Computed values

crystal, space group, case, theory, result
(100) Pt3Au2Cu surface, C2/m, 8.5 Å thin film, MACE-MPA-0 (machine-learned potential), E_surf 1.4 J/m2
(100) W2Mo surface, C2/m, 19.1 Å thin film, DFT-PBE, E_surf 3.6 J/m2
Hf2ZrS4Se2, C2/m, "sheet, 2 layers", r2SCAN+D3(BJ), calculated electronic band gap 1.2 eV
chalcopyrite CaGeN2, -, "Sb(Ge) center, 1 in every 8 substituted", DFT-PBEsol, total spin moment ms of the cell 0.926 μ_B; largest atomic spin magnetic moment 0.117 μ_B